TiNbGe₂Si₂ [F222] | PET-MAD-S 1.6 (machine-learned potential) | formation energy per atom -0.4 eV/atom
Al₇P₆As [R3m] | optB86b-vdW (remark: doubtful: it includes the strain energy of another functional's geometry) | formation energy per atom -0.6 eV/atom
BaTl₂As₂ (barium thallium arsenide) [R3̄m] | PET-OMat-S (machine-learned potential) | formation energy per atom -0.4 eV/atom
ZnCdHg2SeS2Te [Pm] | WC (remark: doubtful: it includes the strain energy of another functional's geometry) | formation energy per atom -0.3 eV/atom